Compound; Symmetry; Theory; Computed band gap Eg [eV]
Bi2 Mg2 Sr1; P-3m1; hybrid DFT (HSE06); 1.13